First-principles data

phonons alone in r²SCAN, at 300 K run on TiVTc2 (Fm-3m, No. 225), spin-orbit: if heavy finished: phonon-limited resistivity at 300 K in r2SCAN, with any correction for spin-orbit coupling = 9.04 μΩ cm, mean free path of electrons at 300 K in r2SCAN, with any correction for spin-orbit coupling = 8.8 nm
r2SCAN run on VRu2Rh8Ir (Pmm2, No. 25) finished: mean ε2 of the transitions between bands from 800 to 2500 nm = 102.2, mean absorption of a small sphere in water from 700 to 1350 nm = 1.9 μm² per μm³, mean absorption of a small sphere in water from 400 to 700 nm = 6.4 μm² per μm³
phonons at Γ and the response to a field (r²SCAN+rVV10) run on Bi2SeS2 (R-3m, No. 166), temperature: 900, bands: hse06, carriers: holes, doping: 19 finished: static permittivity, as AMSET was given it = 58.1, polar phonon's effective energy = 26 meV
r²SCAN, with independent particles run on ScW2B4 (Immm) finished: film's extinction coefficient k at 193 nm = 2.32, film's refractive index n at 193 nm = 1.89, thickness for an optical density of 3 at 193 nm = 46 nm
G0W0 from HSE06 with spin-orbit coupling run on Th(TeO3)2 (P21/c, No. 14), start: HSE06 finished: calculated band gap = 5.92 eV
derived from AMSET without the carriers' screening of phonons (r²SCAN's bands fitted to HSE06's, with spin-orbit coupling), and from the phonons' Boltzmann equation (r²SCAN+rVV10) run on MgGe3Te4 (R3m, No. 160), temperature: 300 finished: peak figure of merit with holes at 600 K for the lattice scaled from 300 K = 0.86
r²SCAN+rVV10 run on HgPtTe2Cl2 (P3121) finished: bulk modulus = 27 GPa
r²SCAN, intrinsic part, bands filled at 300 K run on InPo (Pm-3m, No. 221) finished: spin Hall conductivity in r2SCAN with the spin along its own flow = 0 ħ/e S/cm, spin Hall conductivity in r2SCAN = 721 ħ/e S/cm
Boltzmann equation in PBEsol run on BeGaBO4 (R3, No. 146), temperature: 300 finished: mean lattice thermal conductivity at 300 K by the Boltzmann equation in PBEsol = 18.76 W/(m K), lattice thermal conductivity in its worst direction at 300 K by the Boltzmann equation in PBEsol = 16.18 W/(m K), ratio of the best direction's lattice thermal conductivity to the worst's at 300 K by the Boltzmann equation in PBEsol = 1.48, mean width of the phonons, as a share of their frequency, at 300 K by the Boltzmann equation in PBEsol = 0.63 %, share of the lattice thermal conductivity that is tunnelling between modes at 300 K by the Boltzmann equation in PBEsol = 2.17 %
r2SCAN run on Cu13Al3 (Amm2) finished: shear modulus = 47 GPa, Young's modulus = 127 GPa
r2SCAN run on Pd6BH3 (P31m) finished: logarithmic mean energy of the phonons that couple = 20.5 meV, product of λ and the phonons' mean square energy in r2SCAN = 1105 meV²
PBEsol run on LiGe (Cmcm, No. 63) finished: formation energy = -0.26 eV/atom
r2SCAN run on YB2C4 (Pm) finished: density = 3.70 g/cm³, cohesive energy = 6.99 eV/atom, states at Fermi level = 0.124 per eV per atom
r²SCAN, of the electrons alone, at long wavelengths run on Cs3TaNb2O6F6 (Pc) finished: birefringence = 0.294, refractive index = 1.827
r2SCAN run on Sc2FeCu (Fm-3m, No. 225) finished: bulk modulus = 88 GPa
r2SCAN run on AgZn2BO4 (I-42m, No. 121), (103) facet finished: surface energy = 0.95 J/m2